Computed values

Q: What does PBEsol on HSE06 geometries give for a N-site vacancy adjacent to a Be atom occupying a B lattice site in BN (space group F-43m) (Q = -1, S = 1/2, point group ~Cs)?
A: The total spin-up minus spin-down population of the B atoms is 0.79 electrons, the total spin-up minus spin-down population of the Be atoms is 0.04 electrons and the total spin-up minus spin-down population of the N atoms is 0.17 electrons.